1. low-density a-InGaZnO₄ (ρ = 5.53 g/cm³), In atom (with a share of the trapped electrons; neighbours O at 2.06, 2.15 and 2.49 Å; nearest metal Zn at 2.56 Å; 1.89 Å from the defect) at an O vacancy holding one H (charge -1; as H on metal; the missing O was bonded to 1 In and 2 Zn; nearest metals Zn at 1.2 Å, In at 1.9 Å, Zn at 2.1 Å, Ga at 3.1 Å and Zn at 3.7 Å): HSE06 on r²SCAN geometries (remark: such values missed their lab check, which had only other elements; a learned potential made the glass; metals trap two of the electrons, and in HSE06 such forms are almost never as stable as charge +1; includes a lasting rearrangement of the glass; the sign means little, as η is near 1) ¹¹⁵In NQCC (C_Q) -530 MHz, asymmetry parameter η of the electric field gradient tensor 0.97